Computed values

Calculations on Sr3BiO5 (P1) with r2SCAN meta-GGA yield a volume of 17.2 Å³/atom.
Calculations on Y8Si (Pbcm) with r2SCAN meta-GGA yield a volume of 31.8 Å³/atom.
Calculations on SrErCuFeO5 (P4mm) with r²SCAN+U yield a volume of 12.3 Å³/atom.
With r²SCAN+rVV10, we obtain for BiMo2O6 (C2/c) a volume of 12.5 Å³/atom.
With r²SCAN+rVV10, we obtain for Mo3N4 (C2/m) a volume of 10.2 Å³/atom.
With r2SCAN meta-GGA, we obtain for Pt2CuAl (I4/mmm) a volume of 13.8 Å³/atom.
Calculations on CaCu2AuTc4O12 (Immm) with r²SCAN+U yield a volume of 10.8 Å³/atom.
With r²SCAN+U, we obtain for CoGaGeO5 (Cc) a volume of 9.2 Å³/atom.